Computed values

Q: What does DFT (PBE) give for AlInMnNi [P4mm] (3/3 SL)?
A: The energy of formation is -0.2 eV/atom.